Compound  Symmetry  Theory  Result
Ac2AgUS6  #146  r2SCAN+rVV10  electron density of states mass 8.0 m_e; effective density of conduction states at 300 K 5.7e+20 per cm³; distance to the next conduction band of its spin 0.05 eV; hole density of states mass 24 m_e; effective density of valence states at 300 K 2.9e+21 per cm³; distance to the next valence band of its spin 0.15 eV
Ca3Pt8Ga  #160  r2SCAN  wavelength (dip in reflectance) 710 nm; reflectance (dip in reflectance) 54 %